{"compound": "wurtzite AlN(0001) sandwiched between short-circuited N-terminated MoN(0001) electrodes", "system": "8-cation-layer film, MoN electrodes (NiAs structure) strained to the film's lattice, monodomain, sharp interfaces", "method": "r2SCAN+rVV10", "remark": "not checked against measurements; an electrode reconstructed", "electric field across the film thickness (negative when opposing the polarisation) [MV/cm]": 4.4}
{"compound": "YPtGe", "space_group": "Pnma", "system": "r2SCAN structure, axes b < a < c", "method": "r2SCAN + Boltzmann transport with a constant mean free path", "remark": "this method missed its lab check; so anisotropic that a polycrystal's value can lie far from the mean", "Hall carrier density at 295 K from the absolute value of the average Hall coefficient [×10²² cm⁻³]": 2.80, "Hall mobility per nm of mean free path at 295 K [cm2/V·s]": 1.28}
{"compound": "clean TiSi2(001) with the C54 structure", "system": "reaction C4H10O3P* → C4H9* + HO3P* at a full inhibitor layer of butylphosphonic acid (bound by BuPO3H2 → PC4H10O3* + H*; 3.8 per nm²), cell footprint 1.57 nm²", "method": "rev-vdW-DF2//r2SCAN+rVV10", "remark": "r2SCAN+rVV10 missed its lab check on layers' densities and losses; the slab has a lower form", "barrier height [eV]": 2.69}
{"compound": "transfer of the acetylacetonate ligand from adsorbed Al(CH3CH(CH2)CH3)2(acac) to the Al/Rh-terminated RhAl(110) surface to leave adsorbed Al(CH3CH(CH2)CH3)2", "system": "acac: acetylacetonate", "method": "harmonic transition-state theory on rev-vdW-DF2", "remark": "this method missed its lab check on barriers; the barrier may be too low, as DFT didn't follow the whole path; DFT didn't follow the whole path", "log10(k_f/s⁻¹) at 200 °C": 4.1, "log10(k_f/s⁻¹) at 300 °C": 6.3, "log10(k_f/s⁻¹) at 400 °C": 7.8, "log10 of the reverse reaction rate per site in s⁻¹ at unit coverages and 300 °C": 7.6, "log10 γ at 300 °C, γ = reaction probability per gas-surface collision": -0.1}
{"compound": "splitting of surface-bound (CH3)3CNH2 into surface-bound (CH3)3CNH and one hydrogen adatom on the molybdenum/silicon-terminated (110) face of tetragonal MoSi2", "method": "optB88-vdW//rev-vdW-DF2", "remark": "not checked against measurements", "energy of reaction with all species adsorbed separately [eV]": 0.17}
{"compound": "polar orthorhombic (Pca21) ZrO2 with Y on 3.12% of the cation sites and Ta on 3.12% of the cation sites", "system": "unstressed, one Zr30YTaO64 special quasi-random structure, single-domain, long axis labelled 1, positive 3 along the polarization relative to the fluorite parent phase", "method": "DFT-LDA", "remark": "not checked against measurements", "d33 [pm/V]": -3.6, "d31 [pm/V]": -0.9, "d32 [pm/V]": -2.8, "d15 [pm/V]": -2.0, "d24 [pm/V]": 9.1, "d33,f of a substrate-clamped film along the c axis [pm/V]": -4.87}
{"compound": "P-decorated Σ11 (113)[1-10] STGB of FCC Cu", "system": "solute coverage of 1.18 nm⁻²", "method": "DFT (PBEsol)", "remark": "the same calculation in r2SCAN missed its lab check", "strongest-binding-site segregation energy, relative to the most stable site in bulk Cu (negative if bound) [eV]": -0.23}
{"compound": "nickel monosilicide (NiSi)", "space_group": "Pnma", "system": "free-standing [100] nanowire (d = 1.09 nm), longitudinal transport at 300 K, one 40-atom Ni20Si20 unit per period", "method": "PBEsol on rescaled r2SCAN geometries", "remark": "not checked against measurements; partly reconstructed from the ideal cut", "ballistic Landauer conductance [G₀]": 3.97, "specific ballistic conductance G_b/A [×10¹⁵ S/m²]": 0.332, "ballistic G/A as a fraction of the bulk value": 0.508, "conductivity ratio σ/σ_bulk assuming equal, constant relaxation times": 0.205}
{"compound": "2H-aluminum nitride", "system": "Ce on the Al site (Ce_{Al}), charge state +1, free-carrier scattering neglected, defect concentration 1 × 10²⁰ cm⁻³, directionally averaged", "method": "r2SCAN + T-matrix and Boltzmann transport", "remark": "this method missed its lab check on dopants that give free carriers; the defect's scattering is probably a little low", "relative decrease in lattice thermal conductivity κ_L at room temperature [%]": 68, "Δ(1/κ) at room temperature [m K/kW]": 6.2}
{"compound": "hafnium oxide (HfO2)", "space_group": "Pca21", "system": "vacancy on the Hf sublattice (V_{Hf}), total magnetic moment 0 μB for q = -2 and 1 μB for q = -3, metastable configuration at q = -3", "method": "DD-r2SCAN", "remark": "a lower electronic state was found; one charge is never the lowest (negative U); one vibration describes it poorly; from an extrapolated curve; such barriers missed their lab check, and real ones can be far lower", "classical electron capture barrier at charge -2 from the configuration coordinate diagram [eV]": 0.01, "Marcus barrier height for electron trapping at the defect with charge -2 [eV]": 0.03, "Marcus barrier height for hole trapping at the defect with charge -3 [eV]": 0.16}
{"compound": "In-doped layered hexagonal AlN (16.7% of cation sites, layers held flat)", "system": "epitaxially strained to the (0001) plane of the wurtzite phase at +3% biaxial strain, single Al40In8N48 SQS", "method": "DFT (PBEsol)", "remark": "not checked against measurements", "relative energy with respect to the wurtzite film [meV per formula unit]": 273.3}
{"compound": "tetragonal lead titanate", "system": "Cl in an interstitial position (Cl_{i})", "method": "DD-RSH-CAM", "remark": "a lower state may be missing; the guest may have taken a host atom's site; this method missed its lab check", "charge-state transition level (+1/−1) referenced to the VBM [eV]": 1.50, "charge-state transition level (+1/−1) under the CBM [eV]": 2.38}
{"compound": "isomerization of the cyclic adsorbate cyclo[CCCHCHCHCH]* to ring-opened CCHCHCHCHC* on Mo(110)", "method": "rev-vdW-DF2", "breaking C–C bond length in the transition state [Å]": 1.96, "magnitude of the TS imaginary frequency with the slab atoms held fixed [cm-1]": 344, "net Bader charge on the adsorbate in the activated complex [e]": -1.68, "zero-point energy contribution to the forward activation barrier [eV]": -0.11}
{"compound": "the reaction cod* → cyclo[CH2CH2CHCHCH2CHCHCH]* + H* on Si-terminated PtSi(011) (axes b < a < c)", "system": "cod: 1,5-cyclooctadiene", "method": "harmonic transition-state theory on optB88-vdW//rev-vdW-DF2", "remark": "the same calculation in rev-vdW-DF2 missed its lab check on barriers; the surface itself rearranges", "log10 of the reverse reaction rate per site in s⁻¹ at unit coverages and 300 °C": -0.1}
{"compound": "zinc-blende GaAs", "space_group": "F-43m", "system": "Ti migration by the vacancy mechanism, path: the lowest for long-range travel, on Ga's site, paired with a vacancy of Ga, charge -2", "method": "r2SCAN meta-GGA", "migration energy barrier [eV]": 1.85}
{"compound": "the gas-phase oxidative addition Ir(acac)(CO) + NH3 → IrH(acac)(NH2)(CO)", "system": "acac: acetylacetonate", "method": "ωB97X-D3(BJ)", "Ir Hirshfeld charge (first reactant) [e]": 0.11, "d(N–H) of the reacting bond in the second reactant [Å]": 1.01, "Mayer bond order (MBO) of the reactive N–H bond in the second reactant": 1.00, "q_Hirshfeld(N) in reactant 2 [e]": -0.33}
{"compound": "LaRu2P2", "space_group": "I4/mmm", "system": "r²SCAN geometry", "method": "DFT (PBEsol)", "G/A (ballistic) across (001) [×10¹⁵ S/m²]": 0.699, "G/A (ballistic) across (100) [×10¹⁵ S/m²]": 0.445, "G/A (ballistic) across (110) [×10¹⁵ S/m²]": 0.435, "G/A (ballistic) across (101) [×10¹⁵ S/m²]": 0.510, "G/A (ballistic) across (111) [×10¹⁵ S/m²]": 0.474}
{"compound": "self-trapped holes (a peroxide at charge +2) in amorphous In-Ga-Zn oxide (In:Ga:Zn = 10:1:1)", "system": "on atoms within a few Å of an O site at the top of the valence band, originally bonded to Zn at 1.99 Å, In at 2.00 Å, In at 2.05 Å, Fermi level at the conduction band minimum, against the perfect film", "method": "DD-PBE0", "remark": "a learned potential made the glass; not checked against measurements, and a related check on crystals missed; one site in one model; includes a lasting rearrangement of the glass", "energy required to form the defect in charge state +2 [eV]": 3.15}
{"compound": "gas-phase reaction e + CaF2 → CaF + F⁺ + 2e", "method": "ωB97M-V//ωB97X-D3(BJ)", "remark": "not checked against measurements", "thermochemical threshold E_th(0 K) [eV]": 23.47}
{"compound": "perovskite (CaTiO3)_8 containing 1 substitutional Si at Ti positions", "system": "space group P-1, zero stress", "method": "DD-PBE0 on r2SCAN+rVV10 geometries", "remark": "not checked against measurements", "computed band-gap energy [eV]": 3.87}
{"compound": "reaction AlF* → Al* + F* on Al-terminated γ-TiAl(110)", "method": "r2SCAN+rVV10//rev-vdW-DF2", "remark": "the same calculation in rev-vdW-DF2 missed its lab check; the saddle has no imaginary mode on a rigid slab; the energy of spin polarization is rev-vdW-DF2's; the slab's lower magnetic state isn't used", "transition-state energy relative to the adsorbed reactant [eV]": 1.05, "transition-state energy referenced to the vapour-phase reactant [eV]": -1.57}
{"compound": "amorphous SiO2 surface with an OH density of 4.1 nm⁻²", "system": "reaction O-H* + SiHMe(OEt)2 → O-SiHMe(OEt)* + EtOH (first ligand exchange), cell cross-section 1.45 nm² parallel to the surface", "method": "transition-state theory on ωB97M-V//r2SCAN+rVV10 with a CCSD(T) cluster correction", "remark": "r2SCAN+rVV10 missed its lab check on barriers; one patch of a glass that a learned potential made", "lg(k/s⁻¹), adsorbed state → TS, at 100 °C": -4.5, "lg(k/s⁻¹), adsorbed state → TS, at 200 °C": -0.9, "lg(k/s⁻¹), adsorbed state → TS, at 300 °C": 1.5, "lg(k/s⁻¹), adsorbed state → TS, at 400 °C": 3.2}
{"compound": "reaction Al(CH3CH(CH2)CH3)(N(CH3)2)* → Al(N(CH3)2)* + CH3CH(CH2)CH3* on Al-terminated Al3Ta(110)", "method": "harmonic transition-state theory on RPBE//rev-vdW-DF2", "log10(k_f/s⁻¹) at 200 °C": -0.1, "log10(k_f/s⁻¹) at 300 °C": 2.0, "log10(k_f/s⁻¹) at 400 °C": 3.5, "log10 of the reverse reaction rate per site in s⁻¹ at unit coverages and 300 °C": 8.6}
{"compound": "gas-phase dissociative electron attachment e⁻ + SeMeCl → SeCl⁻ + CH3", "method": "ωB97M-V//ωB97X-D3(BJ)", "remark": "not checked against measurements", "thermochemical threshold E_th(0 K) [eV]": 0.19}